Calculated properties

Calculations on Hf5NiAu4 in P4/n with DFT (PBE) yield a total magnetic moment per atom of 0.00 μB/atom.